Sc₂GaN₃ (P4/mmm), using the Sc₂AlN₃ cell parameters
functional: PBEsol
elastic modulus C44: 163.2 GPa
ν_VRH: 0.224
longitudinal wave velocity of the polycrystalline aggregate: 9.197 km s⁻¹
S-wave velocity of the polycrystalline material: 5.484 km s⁻¹
θ_D from elastic constants: 829.5 K

Mg₂HgS₂Se (P3m1)
functional: MACE-MPA-0 (machine-learned potential)
elastic modulus C44: 11.59 GPa
ν_VRH: 0.367
longitudinal wave velocity of the polycrystalline aggregate: 4.037 km s⁻¹
S-wave velocity of the polycrystalline material: 1.852 km s⁻¹
θ_D from elastic constants: 210.3 K